ZnGeAsP (I2₁2₁2₁) was studied in GW (G0W0 from r2SCAN), where its calculated band gap equals 1.68 eV.
HoNiGe₂ (Cmcm) was studied in r²SCAN, where its DOS(EF) equals 0.37 per eV per atom.